Calculated properties

We ran DFT (LDA) on Al4NP2As (space group Pmm2, #25) (-1% [001] uniaxial strain) and found that its strain-induced change in total energy is 0.424 meV/atom and its longitudinal stress in uniaxial tension (+) or compression (−) is -0.728 GPa.